Calculated properties

We ran r2SCAN+rVV10 on a polar o-phase (Pca21) ZrO2 (011) film with 8 layers of metal ions and vacuum on both sides (ε_biaxial = -3%, bare slab, polar axis ∥ [001], +/− faces defined by as-cut P) (remark: not checked against measurements; the film left that phase as it relaxed, and what it became depends on the search) and found that its average bond length of 3-fold coordinated O at the negative polar surface is 2.13 Å and its average Bader charge of O bonded to 3 cations at the negative polar face is -1.31 e.
When a free-standing (001) film of 6 cation layers cut from polar orthorhombic (Pca21) HfO2 (polar axis c, with 1 H2O taken up on each face and 1 × (H⁺ taken off on the positive face and H⁺ added on the negative face) per 26 Å² cell) is calculated with r2SCAN+rVV10 (remark: not checked against measurements), the average bond length of 3-fold coordinated O at the negative polar surface is 2.11 Å, the average Bader charge of O bonded to 3 cations at the negative polar face is -1.32 e, the mean M–(μ_1-OH) distance on the P− side is 2.04 Å, the average Bader charge qB of OH attached to 1 cation on the negatively polarised face is -0.69 e, the mean bond length ⟨d⟩ between OH and its 2 cation neighbours on the face with negative bound charge is 2.17 Å and the average Bader charge of OH coordinated to 2 cations on the negatively polarized surface is -0.68 e.
When a free-standing (-101) film of 8 cation layers cut from monoclinic (P21/c) Hf0.5Zr0.5O2 (Hf and Zr in alternate planes, with 2 H2O taken up on each face per 35 Å² cell) is calculated with r2SCAN+rVV10 (remark: not checked against measurements), the ⟨dM–O⟩ for surface μ_3-O is 2.10 Å, the mean QTAIM charge of surface O with 3 nearest-neighbour cations is -1.31 e, the mean OH–cation bond distance for surface OH with 1 cation neighbour is 2.00 Å, the average net charge from Bader analysis of surface OH coordinated to 1 metal center is -0.68 e, the ⟨M–OH⟩ bond length for surface OH shared by 2 metal centers is 2.24 Å and the mean QTAIM charge of surface OH with 2 nearest-neighbour cations is -0.69 e.